DFT results

1. Co(NO)⁻ + CO⁺ ion-pair channel of gas-phase Co(CO)(NO) under electron impact: PBE0-D3(BJ)//ωB97X-D3(BJ) (remark: not checked against measurements) thermodynamic threshold (T = 0 K) 14.58 eV
2. amorphous Al2O3 with 7.2×10¹⁴ OH/cm², reaction O-H* + AlMe2(OiPr) → O-AlMe2* + iPrOH (AlMe2(OiPr) = isopropoxodimethylaluminium), 1.11 nm² slab cell, gas phase at 10 Pa: transition-state theory on rev-vdW-DF2//r²SCAN+rVV10 (remark: this method missed its lab check on sticking probabilities; an unconfirmed saddle; includes a surface proton's move; one patch of a glass that a learned potential made; the slab has a lower form; with estimated vibrations) activation energy of the reaction from the adsorbed state, from the local Arrhenius slope at 250 °C 0.15 eV, log10 of the surface reaction rate constant relative to the adsorbed state, k in s⁻¹, T = 250 °C 12.2, log10 of the reverse rate constant in s⁻¹ at 250 °C 12.6
3. Al/Ru-terminated RuAl(110) with one outermost Al atom replaced by Pt: RPBE on rescaled rev-vdW-DF2 geometries (remark: the same calculation in rev-vdW-DF2 missed its lab check on pure metals) substitution energy of Pt for Al relative to bulk Pt and bulk Al 1.27 eV, energy of the impurity at this site relative to the same kind of site 4.2 Å deep (negative means more stable here) -0.40 eV
4. reaction Ti(Cp)* → Ti(cyclo[CCHCHCHCH])* + H* on Si-terminated C49-TiSi2(021) (axes a < c < b): rev-vdW-DF2 length of the breaking C-H bond in the transition state 1.65 Å, ν‡ (magnitude of the imaginary frequency, fixed slab) 1304 cm⁻¹, net Bader charge on the adsorbate in the activated complex 0.01 e, zero-point vibrational energy correction to the forward reaction barrier -0.20 eV
5. amorphous HfO2 with 6.7×10¹⁴ OH/cm², reaction O-H* + Hf(NMe2)4 → O-Hf(NMe2)3* + HNMe2 (Hf(NMe2)4 = tetrakis(dimethylamido)hafnium) at a full inhibitor layer of methanesulfonic acid (bound by MeSO3H + OH* → CH3SO3* + H2O; 4.2 per nm²), less one molecule per cell,, 1.19 nm² slab cell, gas phase at 10 Pa: transition-state theory on rev-vdW-DF2//r²SCAN+rVV10 (remark: not checked against measurements; an unconfirmed saddle; one patch of a glass that a learned potential made; the reference layer relaxed to a lower form; with estimated vibrations) activation energy of the reaction from the adsorbed state, from the local Arrhenius slope at 250 °C 0.52 eV, log10 of the surface reaction rate constant relative to the adsorbed state, k in s⁻¹, T = 250 °C 2.9, log10 of the reaction probability per surface collision at 250 °C -10.6
6. germanium-I, Ga–vacancy complex (Ga(Ge)–V(Ge)), overall spin moment 1 μB when the defect charge is -2, 0 μB when it is -3: DD-r²SCAN (remark: depends on the cell's size; such values missed their lab check) PL band width W(0 K) for hole capture by the -3 state 0.05 eV
7. cyclo[C(CH2CH3)CH2CH2CHCHCH]_ads → cyclo[C(CH2CH3)CH2CHCHCHCH]_ads + H_ads at the molybdenum (321) surface: harmonic transition-state theory on RPBE//rev-vdW-DF2 log10 kf(200 °C) in s⁻¹ 8.2, log10 kf(300 °C) in s⁻¹ 9.1, log10 kf(400 °C) in s⁻¹ 9.7, log10(k_rev/s⁻¹) at 300 °C, per site at unit coverages 3.1, log10 of the reaction probability per gas-surface collision at 300 °C -0.1
8. Mo(HN(CH3)2)(NH) adsorbed on Mo/N-terminated β-Mo2N(001): rev-vdW-DF2 adsorbate net charge from Bader charge analysis -0.13 e, adsorbate-induced work function change, one adsorbate per 1.08 nm² -1.11 eV, highest harmonic vibrational frequency of the adsorbate 3393 cm⁻¹
9. cubic dysprosium sesquioxide, Dy-site Ti (Ti(Dy)), Wyckoff 8a site with 6 O neighbours, mean distance 2.28 Å, under the most favourable growth conditions, Δμ_Ti = -0.62 eV and Δμ_Dy = -1.96 eV relative to the elemental phases: r²SCAN with HSE06 band edges (remark: the guest's 4f shell is frozen; not checked against measurements) defect formation energy at the valence band maximum (q = +1) -3.32 eV, defect formation energy at the valence band maximum (q = 0) 0.63 eV, defect formation energy at the valence band maximum (q = -1) 5.88 eV, defect formation energy at mid-gap -0.59 eV
10. Ru(0001), with a full layer of H in fcc hollows, reacted Co(CO)3(NO) (turned into C3HCoNO4 (with H from the slab, on H and Ru)), coverage 0.99 per nm²: r²SCAN on r²SCAN+rVV10 geometries (remark: other products may be lower) work function after adsorption 4.77 eV
11. Σ53 (950)[001] symmetric tilt grain boundary in bcc Ta: DFT-r2SCAN (remark: may depend on the cell's size) radius of the largest interstitial hole, to the nearest nucleus 2.08 Å
12. amorphous InGaZnO4 generated with a cooling rate of 270 K/ps, O atom (bonded to 3 Ga; to 2 Ga without the defect; 2.72 Å from the defect) at an O vacancy holding one H (charge +1; as H on metal; the missing O was bonded to 1 In and 2 Ga; nearest metals Ga at 1.8 Å, Ga at 2.0 Å, In at 2.5 Å, In at 3.2 Å and Zn at 3.2 Å): DFT-r2SCAN (remark: not checked against measurements; a learned potential made the glass; includes a lasting rearrangement of the glass; without the cell's charged background, about 0.2 eV higher per unit of positive charge; with the core hole its sign may differ) O 1s binding energy shift without final-state effects, relative to the O average in the defect-free film 0.41 eV, O 1s binding energy shift without final-state effects, relative to the same atom in the absence of the defect 0.69 eV
13. α-MoO3(010) (initially bare) after replacement of 5.4 O/nm² with 2 F per O, reaction O(surface) + F2(g) → 2 F(surface) + 1/2 O2(g), surface unit cell of 1.29 nm²: RPBE//r²SCAN+rVV10 (remark: not checked against measurements; a rebuilt layer, which a real surface needn't reach; the slab may be too thin) mean energy change of the reaction on going from zero to this coverage -3.45 eV
14. wurtzite zinc monoxide, Si–vacancy complex (Si(Zn)–V(Zn)), ground-state structure at each charge state q: HSEsol (remark: its two charges lie on unlike sites or axes; one charge would lose its carrier to a band; not checked against measurements) ε(2+/+) − Ev -0.03 eV, ∂(ε(+2/+1) − E_VBM)/∂P -20 meV/GPa, ∂(E_CBM − ε(+2/+1))/∂P 34 meV/GPa
15. the aqueous cleavage of the Sb-O bond of Sb(OH)2-OSb(OH)2 (a cluster model of the native oxide of a III-V compound of Sb) by H2O2 (keeping its O-O bond), 3 further explicit waters, etchant at 1 mol/L, associative path: ωB97M-V/SMD//B3LYP-D4 (remark: this method missed its lab check) effective activation Gibbs energy at 25 °C (maximum rise above the lowest preceding minimum, reactants included) 75.6 kJ/mol, log10 k (Eyring, per bond, k in s⁻¹, 25 °C, 1 M etchant) -0.5, Eyring log(k2/M⁻¹ s⁻¹) per bond at 25 °C and infinite dilution -0.5
16. Ir(111) with one fcc-bound O atom per four top-layer Ir atoms (2×2 periodicity), surface O atom (bonded to Ir, and to C of the adsorbate; 0.8 Å above the adsorbate-free surface's top heavy atom) beside intact adsorbed pyrrole, at a coverage of 0.98/nm²: RPBE ΔSCF on r²SCAN+rVV10 geometries (remark: its lab check passed, but had no case like this; a bond of the surface opens) O 1s BE (vs. EF, one-point calibration to experiment) 530.16 eV
17. diamond cubic elemental silicon, Bi–C complex (Bi(Si)–C(i)), charge +1, Cs symmetry, local vibrational mode: the 2nd highest of 3, mainly a stretch of Si-C: DFT-r2SCAN ¹²C→¹³C isotope shift of the harmonic frequency for the defect's C atom -27.8 cm⁻¹, isotopic shift Δν in the harmonic approximation (³⁰Si relative to ²⁸Si at a site 1.74 Å from the C of the defect) -7.3 cm⁻¹
18. β-phase Si3N4(0001) covered by 6.0 OH and 6.0 NH per nm², reaction O-H* + HfCp2Cl2 → O-Hf(C5H5)2Cl* + HCl (HfCp2Cl2 = dichlorobis(cyclopentadienyl)hafnium), 1.50 nm² surface unit cell: rev-vdW-DF2//r²SCAN+rVV10 (remark: r2SCAN+rVV10 missed its lab check on barriers; the saddle may be that of another motion; the slab has a lower form) Ea from the adsorbed state 0.87 eV, apparent activation energy relative to the separated reactants 0.22 eV
19. [In(C2H2O2S)(H2O)4]+ in aqueous media, octahedral, singlet, ligand bound by 1 carboxyl O and 1 thiol S; ligand, in any protonation state: thioglycolate: B3LYP-D4/C-PCM with 12 explicit outer waters avg. d(In–O_carboxyl) 2.197 Å, mean bond length from In to the ligand's thiol S 2.505 Å, mean In–O(water) bond distance 2.227 Å, no. of H-bonds donated to outer H₂O 8, number of hydrogen bonds donated to the solute by outer-shell water molecules 3
20. the reaction MoOCl4* + SiH3* → MoOCl3* + SiH3Cl* on Si-terminated hexagonal MoSi2(10-11): optB88-vdW//rev-vdW-DF2 (remark: this method puts whole depositions too far uphill) ΔrE for separately adsorbed species 0.01 eV
21. 4H-carborundum (P6_3mc), B–P complex (B(Si)–P(Si)), 4H polytype, charge 0, on the Si site with 4 C at 1.89 to 1.90 Å and the Si site with 4 C at 1.88 to 1.89 Å, atom: B with 4 C at 1.74 to 1.84 Å, part of the defect: DFT-r2SCAN net Bader charge on B in the ground state 1.70 e
22. gas-phase reaction [In(OEt)3]2 → 2 In(OEt)3: a collision-limit estimate on r²SCAN-D4//PBE0-D3(BJ) (remark: not checked against measurements) upper bound on log10(k∞/s⁻¹) at 200 °C -3.9, upper bound on log10(k∞/s⁻¹) at 300 °C 0.5, upper bound on log10(k∞/s⁻¹) at 400 °C 3.5
23. gas-phase reaction NbI5 + N2H4 → Nb(NH2NH)I4 + HI: PBE0-D3(BJ)//ωB97X-D3(BJ) (remark: the same calculation in ωB97M-V missed its lab check on activation energies) enthalpy of the singlet transition state for step 2 of 2 relative to the separated reactants at 298 K -54.1 kJ/mol
24. F⁻ formation from gaseous SiFCl by electron-induced ion-pair dissociation, leaving SiCl⁺: ωB97M-V//ωB97X-D3(BJ) (remark: not checked against measurements) thermodynamic threshold (T = 0 K) 10.19 eV